Computed values

| formula | case | method | remark | result |
|---|---|---|---|---|
| a-GaZnO (Ga:Zn = 5:1) | Ga atom (with a share of the trapped electrons; neighbours O at 1.89, 1.95, 2.01 and 2.06 Å; nearest metal Ga at 2.48 Å; 1.63 Å from the defect) at an O vacancy with one H 2.9 Å away (charge -1; as H on metal; the missing O was bonded to 3 Ga; the metals nearest to the vacant site are Ga at 1.6 Å, Ga at 1.6 Å, Ga at 2.1 Å, Ga at 3.4 Å and Ga at 3.4 Å) | LAK on r2SCAN geometries | such values missed their lab check; a learned potential made the glass; metals trap two of the electrons | C_Q(⁷¹Ga) 20.5 MHz; η$_Q$ 0.79 |
| amorphous Ga$_2$O$_3$ (a-Ga$_2$O$_3$) | Ga atom (bonded to 4 O; 2.84 Å from the defect) at interstitial H (charge -1; as a hydroxyl; nearest metals Ga at 2.4 Å, Ga at 2.6 Å, Ga at 2.8 Å, Ga at 2.8 Å and Ga at 2.9 Å) | r2SCAN | such values missed their lab check; a learned potential made the glass; metals trap two of the electrons; the sign means little, as η is near 1 | C_Q(⁷¹Ga) 18.5 MHz; η$_Q$ 0.90 |
| a-InGaO (In:Ga = 1:5) | Ga atom (neighbours O at 1.94, 1.94, 1.97, 2.00 and 2.26 Å; H at 1.65 Å; nearest metal Ga at 2.89 Å; 1.65 Å from the defect) at interstitial H (charge -1; as H on metal; nearest metals Ga at 1.6 Å, Ga at 1.7 Å, Ga at 2.7 Å, Ga at 3.1 Å and Ga at 3.1 Å) | HSE06 on r2SCAN geometries | such values missed their lab check; a learned potential made the glass; usually not the lowest form at this charge; the sign means little, as η is near 1 | C_Q(⁷¹Ga) 10.3 MHz; η$_Q$ 0.90 |
| amorphous In-Ga-Zn-O (In:Ga:Zn = 2:3:1) | Ga atom (bonded to 4 O; 3.39 Å from the defect) at interstitial H (charge -1; as H on metal; nearest metals Zn at 1.6 Å, Zn at 1.8 Å, In at 2.6 Å, Ga at 3.1 Å and Ga at 3.4 Å) | LAK on r2SCAN geometries | such values missed their lab check; a learned potential made the glass; usually not the lowest form at this charge; includes a lasting rearrangement of the glass | C_Q(⁷¹Ga) 15.5 MHz |
| amorphous InGaZnO$_4$ (a-InGaZnO$_4$) | Ga atom (bonded to 4 O; 3.62 Å from the defect) at an O vacancy holding one H (charge -1; as H on metal; the missing O was bonded to 3 In and 1 Zn; nearest metals In at 1.7 Å, Zn at 1.7 Å, In at 2.1 Å, In at 2.5 Å and Ga at 3.6 Å) | HSE06 on r2SCAN geometries | such values missed their lab check; a learned potential made the glass; it may ionize in a larger cell; metals trap two of the electrons, and in HSE06 such forms are almost never as stable as charge +1 | C_Q(⁷¹Ga) -14.3 MHz |
| amorphous In-Ga-Zn-O (In:Ga:Zn = 1:4:1) | Ga atom (bonded to 4 O and 1 H; to 5 O without the defect; 1.82 Å from the defect) at an O vacancy holding one H (charge +1; as H on metal; the missing O was bonded to 3 Ga and 1 Zn; nearest metals Ga at 1.8 Å, Ga at 2.0 Å, Ga at 2.4 Å, Zn at 2.6 Å and Ga at 3.6 Å) | HSE06 on r2SCAN geometries | such values missed their lab check; a learned potential made the glass | C_Q(⁷¹Ga) 13.6 MHz |
| a-GaZnO (Ga:Zn = 1:1) | Ga atom (bonded to 4 O; 3.84 Å from the defect) at an O vacancy holding one H (charge +1; as H on metal; the missing O was bonded to 1 Ga and 3 Zn; nearest metals Zn at 2.0 Å, Zn at 2.0 Å, Ga at 2.1 Å, Zn at 2.1 Å and Ga at 3.2 Å) | r2SCAN | such values missed their lab check; a learned potential made the glass | C_Q(⁷¹Ga) -13.7 MHz; η$_Q$ 0.69 |
| amorphous Ga-Zn oxide (Ga:Zn = 1:5) | Ga atom (with a share of the trapped electrons; neighbours O at 1.84, 1.86 and 1.95 Å; nearest metal Ga at 2.41 Å; 2.73 Å from the defect) at interstitial H (charge -1; as a hydroxyl; nearest metals Ga at 2.3 Å, Zn at 2.6 Å, Zn at 2.7 Å, Ga at 2.7 Å and Ga at 3.4 Å) | HSE06 on r2SCAN geometries | such values missed their lab check; a learned potential made the glass; metals trap two of the electrons, and in HSE06 such forms are almost never as stable as charge +1; the sign means little, as η is near 1 | C_Q(⁷¹Ga) -24.7 MHz; η$_Q$ 0.86 |
| a-GaZnO (Ga:Zn = 2:1) | Ga atom (bonded to 4 O; 3.22 Å from the defect) at an O vacancy (charge 0; the missing O was bonded to 2 Ga and 1 Zn; nearest metals Ga at 1.7 Å, Zn at 1.7 Å, Ga at 2.4 Å, Ga at 3.2 Å and Ga at 3.5 Å) | r2SCAN | such values missed their lab check; a learned potential made the glass | C_Q(⁷¹Ga) 15.8 MHz; η$_Q$ 0.53 |
| a-InGaO (In:Ga = 1:2) | Ga atom (bonded to 5 O; 2.36 Å from the defect) at interstitial H (charge -1; as a hydroxyl; nearest metals Ga at 2.4 Å, Ga at 2.6 Å, In at 2.6 Å, Ga at 2.7 Å and In at 3.0 Å) | r2SCAN | such values missed their lab check; a learned potential made the glass; metals trap two of the electrons, and in HSE06 such forms are almost never as stable as charge +1 | C_Q(⁷¹Ga) 10.8 MHz; η$_Q$ 0.77 |
| a-InGaO (In:Ga = 2:1) | Ga atom (bonded to 6 O; 2.40 Å from the defect) at interstitial H (charge +1; as a hydroxyl; nearest metals Ga at 2.4 Å, Ga at 2.4 Å, Ga at 2.4 Å, In at 2.8 Å and In at 2.9 Å) | HSE06 on r2SCAN geometries | such values missed their lab check; a learned potential made the glass | C_Q(⁷¹Ga) 12.0 MHz |